Simulation summary

An N atom (bonded to 2 C and Hf; one of 2 alike) of intact adsorbed HfCp(NMe2)3 on amorphous InGaZnO4 with 6.9 OH per nm² (coverage 0.86 per nm²) was studied in PBEsol ΔSCF on r2SCAN+rVV10 geometries (remark: its lab check passed, but had no case like this; one small patch, and a learned potential made the glass; the surface is metastable, as it has a lower form), where its core-level N 1s binding energy (from the vacuum level of the adsorbate-free surface, calibrated to one measured line) equals 402.73 eV.
An In atom (bonded to 6 O; 3.97 Å from the defect) at an O vacancy holding one H (charge +1; as H on metal; the missing O was bonded to 1 Ga and 2 Zn; nearest metals Ga at 1.9 Å, Zn at 2.0 Å, Zn at 2.3 Å, In at 3.0 Å and Ga at 3.4 Å) in In-Ga-Zn oxide (amorphous, 5:1:3 metal atomic ratio) was studied in DFT (r2SCAN) (remark: such values missed their lab check, which had only other elements; a learned potential made the glass), where its quadrupole coupling C_Q of ¹¹⁵In equals -139 MHz and its field-gradient asymmetry η equals 0.69.
A Si_{i} center in c-boron nitride (charge state 0, 1×10²⁰ defects per cm³) was studied in r2SCAN + T-matrix and Boltzmann transport (remark: this method missed its lab check), where its mean phonon-defect scattering rate from the force-constant change alone (3 THz) equals 6.7 ns⁻¹, its mean phonon-defect scattering rate from the force-constant change alone (4 THz) equals 39 ns⁻¹, its mean phonon-defect scattering rate from the force-constant change alone (6 THz) equals 420 ns⁻¹, its mean phonon-defect scattering rate from the force-constant change alone (8 THz) equals 130 ns⁻¹, its mean phonon-defect scattering rate from the force-constant change alone (12 THz) equals 180 ns⁻¹ and its mean phonon-defect scattering rate from the force-constant change alone (16 THz) equals 190 ns⁻¹.
Within DFT (r2SCAN), an In atom (bonded to 4 O at 2.04 to 2.07 Å) in amorphous ternary oxide containing indium and gallium in a mole ratio of 2 to 1 (quenched, defect-free, sample ID 1) (remark: such values missed their lab check, which had only other elements; a learned potential made the glass; the sign means little, as η is near 1) is found to have a quadrupole coupling C_Q of ¹¹⁵In of 105 MHz and a field-gradient asymmetry η of 0.97.
Within HSE06 on r2SCAN+rVV10 geometries, (Sc, Li) co-doped anatase TiO2 (1 Sc_Ti + 1 Li_i in 8 f.u.) (lowest-energy configuration found, zero stress, space group P1) (remark: not checked against measurements; functionals give different space groups) is found to have a calculated band gap of 3.35 eV.
an isolated pair of neutral Rh and Xe atoms (lowest electronic state found) was studied in scalar-relativistic r2SCAN, where its energy of the next electron configuration found above the lowest (1.3 Å apart) equals 0.09 eV, its energy of the next electron configuration found above the lowest (1.4 Å apart) equals 0.89 eV, its energy of the next electron configuration found above the lowest (1.6 Å apart) equals 0.72 eV, its energy of the next electron configuration found above the lowest (2 Å apart) equals 0.34 eV, its energy of the next electron configuration found above the lowest (2.2 Å apart) equals 0.41 eV and its energy of the next electron configuration found above the lowest (2.4 Å apart) equals 0.35 eV.
Within one-shot HSE06 on r2SCAN+rVV10 orbitals and geometries, an m-HfO2 (110) slab in vacuum (P21/c, 7 cation layers) (unpassivated) (remark: this method missed its lab check; the k-mesh can miss a band edge) is found to have an ionisation energy (from the bulk band edge, face with the higher vacuum level) of 7.00 eV and an ionisation energy (from the bulk band edge, face with the lower vacuum level) of 6.95 eV.
Within LC-ωPBE-D3(BJ)/SMD//B3LYP-D4, the aqueous oxidation of the Si-Ge bond of Si(GeH3)(OH)2-GeH3 (a cluster model of SiGe) by peracetic acid with HF (3 further explicit waters, etchant at 1 mol/L, its parts already together, multistep oxidation) (remark: this method missed its lab check; ωB97M-V's barriers for Ge and SiGe are far above those from measured etch rates) is found to have a Gibbs energy barrier at 25 °C (largest rise from the reactants or any minimum reached first) of 97.2 kJ/mol and a log10 of the Eyring rate per bond in s⁻¹ (25 °C, 1 mol/L of preassociated etchant) of -4.2.